Calculated properties

Calculations on isolated rhenium adatom on an unsupported 2H-WS<sub>2</sub> monolayer with rev-vdW-DF2 (remark: the same atoms are lower as another defect; not checked against measurements) yield a formation energy when neutral (from hcp Re) of 6.74 eV.